{"formula": "amorphous InGaZnO4 of low density (5.24 g/cm³)", "case": "O atom (bonded to 1 Ga and 2 Zn; 3.82 Å from the defect) at an O vacancy (charge +2; the missing O was bonded to 2 In, 1 Ga and 1 Zn; nearest metals Zn at 1.9 Å, Ga at 2.0 Å, In at 2.3 Å, In at 3.1 Å and In at 3.6 Å)", "xc": "r²SCAN", "remark": "not checked against measurements; a learned potential made the glass; includes a lasting rearrangement of the glass; without the cell's charged background, about 0.2 eV higher per unit of positive charge; with the core hole its sign may differ", "initial-state O 1s core-level shift (CLS) from the mean O binding energy in the defect-free film [eV]": 0.35, "initial-state contribution to the O 1s binding energy shift, referenced to the same atom with no defect present [eV]": 0.36}